Computed values

Within r2SCAN+rVV10, the reaction ZrCl4 → ZrCl3* + Cl* at a full inhibitor layer of aniline (bound by aniline → C6H6N* + ½ H2; 2.7 per nm²) on bare tungsten(110) (1.48 nm² cell) (remark: not checked against measurements) is found to have a reaction energy (from the separated reactants to the adsorbed products) of -1.37 eV.
Within r2SCAN+rVV10, the reaction CoCp(CO)2 → Co(C5H5)(CO)* + CO (CoCp(CO)2 = dicarbonyl(cyclopentadienyl)cobalt) at a full inhibitor layer of acetic acid (bound by AcOH + OH* → C2H3O2* + H2O; 3.4 per nm²) on amorphous SiO2 with 4.1 OH per nm² (1.45 nm² cell) (remark: not checked against measurements; from a constrained structure, not a true saddle; one patch of a glass that a learned potential made; the slab has a lower form) is found to have a transition-state energy (relative to the separated reactants) of 1.75 eV, an activation barrier (from the adsorbed state) of 2.43 eV and a shift of the transition-state energy by the inhibitor (inhibited less uninhibited surface, each at its best site) of 0.49 eV.
Within transition-state theory on rev-vdW-DF2//r2SCAN+rVV10, the reaction [C2H5S2]* + Ru(tmm)(CO)3 → [C2H5S2]Ru(tmm)(CO)2* + CO (Ru(tmm)(CO)3 = tricarbonyl(trimethylenemethane)ruthenium) at a full inhibitor layer of 1,2-ethanedithiol (bound by ethanedithiol → C2H5S2* + ½ H2; 3.2 per nm²) on bare ruthenium(0001) (1.57 nm² cell, gas at 10 Pa) (remark: not checked against measurements; from a constrained structure, not a true saddle; the top may be a constrained point on the way into the layer; with estimated vibrations) is found to have a log10 of the rate constant of the reaction from the adsorbed state in s⁻¹ (250 °C) of -1.2.
Within rev-vdW-DF2//r2SCAN+rVV10, the reaction Ru(EtCp)(NC4H4) → Ru(EtCp)* + NC4H4* (Ru(EtCp)(NC4H4) = (ethylcyclopentadienyl)(pyrrolyl)ruthenium) at a full inhibitor layer of butanethiol (bound by BuSH → C4H9S* + ½ H2; 5.6 per nm²) on bare TiN(100) (1.78 nm² cell) (remark: not checked against measurements; from a constrained structure, not a true saddle; the inhibitors move aside, over an unknown barrier; the reference layer relaxed to a lower form) is found to have a transition-state energy (relative to the separated reactants) of 6.74 eV and a shift of the transition-state energy by the inhibitor (inhibited less uninhibited surface, each at its best site) of 7.02 eV.